First-principles data

Q: What does HSE06 hybrid DFT give for the vacancy-magnesium pair (Vac_O–Mg_Si) in α-quartz silicon dioxide (charge +1, spin 1/2, about C1 symmetry, nucleus: O with 1 Si at 1.57 Å and 1 Mg at 1.80 Å, 2.82 Å from the atom with the most spin) (remark: HSE06, which gave the structure, may spread the hole too far)?
A: The net p spin on the atom (in its PAW sphere) is 0.045 electrons.

Q: What does r2SCAN+rVV10 give for the reaction SiH4(g) + Cl* → SiH3* + HCl(g) (exchange with a surface group; the two bonds swap partners) at a surface Si atom that is rebonded to a step on Cl-terminated Si(001)-(2×1) with rebonded SB steps (slab model with a 4.73 nm² lateral cell)?
A: The length of the new Si-Si bond in the product is 2.35 Å.

Q: What does binary-encounter-Bethe (BEB) theory on Hartree-Fock orbitals with an ωB97M-V threshold give for gaseous c-C5HF7 (name: 1,3,3,4,4,5,5-heptafluorocyclopentene) (remark: not checked against measurements)?
A: The total electron-impact ionization cross section at 12 eV is 0.0283 Å², the total electron-impact ionization cross section at 15 eV is 0.292 Å², the total electron-impact ionization cross section at 20 eV is 1.17 Å², the total electron-impact ionization cross section at 30 eV is 4.84 Å², the total electron-impact ionization cross section at 50 eV is 9.69 Å² and the total electron-impact ionization cross section at 70 eV is 11.9 Å².

Task: estimate the GGA-PBEsol result for Y,Nb co-doped antipolar orthorhombic Pbca ZrO2 with 6.25% Y and 6.25% Nb on the cation sites (polar-phase (001) in-plane lattice, ε_∥ = -2%, this phase in its lowest-energy epitaxial orientation, single quasirandom Zr28Y2Nb2O64 supercell) (remark: not checked against measurements).
Answer: theoretical band gap (counting any defect levels) 3.15 eV

Task: estimate the transition-state theory on r2SCAN+rVV10 result for MoCl5 adsorbed on NiSi(010) without adsorbates, in the Pnma convention that takes b as the shortest axis (10 Pa gas pressure, 1.13 nm² cell) (remark: not checked against measurements; the slab has a lower form).
Answer: log10 of the equilibrium fractional coverage by the intact molecule, ignoring reactions (250 °C) 0.0

Q: What does GGA-PBEsol give for a supported Pt_6 cluster on bare c-TaN(100) with a distorted substrate (most stable configuration found, no reaction with the surface) (remark: the same calculation in r2SCAN+rVV10 missed its lab check; rests on an intact structure that is metastable against reacting with the surface; a soft, vacancy-free slab, unlike the real crystal)?
A: The energy to split into adsorbed clusters of 4 and 2 atoms is 1.92 eV.

Task: estimate the r2SCAN+rVV10 result for the reaction Al-O + NH3 → Al-NH2 + H-O of one molecule with one Al-O bond in a-Al2O3 (one bond selected for low E_TS, r = 1.88 Å, CN(attacked Al) = 5 O, CN(leaving O) = 3 Al, θ(Al–O–Al) = 94° and 131° relative to the bond) (remark: barely checked against measurements; a learned potential made the glass; other bonds change too; probably about 0.2 eV too low, to judge by coupled cluster on molecules; the search is unsure in glasses with a metal; includes the molecule's move from another atom, where it may react more easily; the attacked bond doesn't fully break).
Answer: activation barrier (from the molecule's lowest state beside the bond) 1.21 eV

Task: estimate the GGA-PBEsol result for orthorhombic Ni3Sn [Pmmn] (with lattice parameters ordered a < b) (remark: not checked against measurements).
Answer: electron-phonon coupling constant λ 0.133, transport electron-phonon coupling constant λ_tr (along a) 0.136, transport electron-phonon coupling constant λ_tr (along b) 0.133, transport electron-phonon coupling constant λ_tr (along c) 0.136 and logarithmic average phonon energy ω_log 18.2 meV

Q: What does scalar-relativistic r2SCAN give for an isolated pair of neutral He and Cd atoms (lowest electronic state found, spin-unrestricted)?
A: The expectation value of S² (1.3 Å apart) is 0.00, the expectation value of S² (1.4 Å apart) is 0.00, the expectation value of S² (1.5 Å apart) is 0.00, the expectation value of S² (1.6 Å apart) is 0.00, the expectation value of S² (1.8 Å apart) is 0.00 and the expectation value of S² (2 Å apart) is 0.00.

Q: What does transition-state theory on PBE0-D3(BJ) with Lindemann falloff give for the gas-phase reaction cyclo[CH(SiI3)CHCHCHCH] → cyclo[C(SiI2)CHCHCHCH] + HI (remark: the same calculation in ωB97M-V missed its lab check on main-group rates; the saddle lies below the separated products)?
A: The log10 of the rate constant in s⁻¹ (300 °C, in 100 Pa of N2) is -10.0.

Task: estimate the CCSD(T)//ωB97X-D3(BJ) result for gaseous SO3 (name: sulfur trioxide) (remark: not checked against measurements).
Answer: adiabatic ionization energy 12.87 eV, vertical electron affinity 0.60 eV and anion vertical detachment energy 3.36 eV

Q: What does r2SCAN+rVV10 give for one Hf adatom on defective free-standing monolayer 1T-PtSe2 (one Pt vacancy) (adsorption from the upper side, relaxed) (remark: the atom pulls one of the sheet's from its place)?
A: The Bader charge of Hf is 2.10 e, the Hirshfeld moment of Hf is 0.00 μB, the net spin moment is 0 μB and the shortest Hf-Se distance is 2.60 Å.

Task: estimate the RPBE result for platinum incorporated on the nickel sublattice in orthorhombic Ni2Si (dinickel silicide) [Pnma] (Ni 4c site with nearest-neighbor Si at 2.29 Å) (remark: not checked against measurements).
Answer: formation energy relative to that of Pt's most stable site (extreme Ni-rich limit, where a native defect costs no energy) 0.05 eV, formation energy relative to that of Pt's most stable site (extreme Si-rich limit, where a native defect costs no energy) 0.05 eV and formation energy relative to that of Pt's most stable site (chemical potentials midway between their two extremes) 0.05 eV

Q: What does scalar-relativistic ωB97M-V give for a neutral Ga atom interacting with a second neutral Ga atom in vacuum (head-on approach along the lowest potential curve found, at the stated c.m. energy) (remark: not checked against measurements)?
A: The distance of closest approach (at 1 eV) is 1.875 Å, the distance of closest approach (at 3 eV) is 1.736 Å, the distance of closest approach (at 10 eV) is 1.508 Å, the distance of closest approach (at 30 eV) is 1.264 Å, the distance of closest approach (at 100 eV) is 1.006 Å and the distance of closest approach (at 300 eV) is 0.795 Å.

Q: What does HSE06 (partly with r2SCAN force constants) + T-matrix and Boltzmann transport give for hafnium incorporated on the silicon sublattice in 4H-carborundum (4H phase, k-type Si position, uncharged, defect conc. 1E20/cm3, directional avg.) (remark: the same calculation in r2SCAN missed its lab check; from a small supercell, whose images affect the defect strongly)?
A: The reduction of the lattice thermal conductivity at 300 K is 71 % and the added thermal resistivity at 300 K is 5.1 m K/kW.

Q: What does r2SCAN meta-GGA give for a •N≡Ga3 center near the interface of HfO2 on GaN(0001) (in the GaN, 1.2 Å away from interface 2 with HfO2, nitrogen face (000-1)) (remark: one site in one model; shallow levels aren't counted)?
A: The stable charge with the Fermi level at the VBM of GaN is 0.00 e and the stable charge with the Fermi level at the CBM of GaN is -1 e.